Simulation summary

According to PBEsol on HSE06 geometries, a Ca dopant on a Ga site neighboring a Cd dopant on a Ga site in GaN (charge +1, spin 3/2, about C1 symmetry, nucleus: Ga with 4 N at 1.91 to 1.95 Å, 4.09 Å from the atom with the most spin) (remark: a state with opposed spins is lower; the ground state is unsure) has a C_Q(⁶⁹Ga) of -7.30 MHz and a Voronoi atomic spin population ρ of 0.002 electrons.
According to PBEsol on HSE06 geometries, a Be dopant on a Ga site neighboring a Ca dopant on a Ga site in β-Ga₂O₃ (charge -1, spin 1/2, on the Ga site with 4 O at a mean 1.84 Å and the Ga site with 6 O at a mean 2.00 Å, about C1 symmetry, nucleus: Ga with 6 O at 1.92 to 2.08 Å, 4.0 Å from the atom with the most spin) has a C_Q(⁶⁹Ga) of 9.63 MHz and a Voronoi atomic spin population ρ of 0.001 electrons.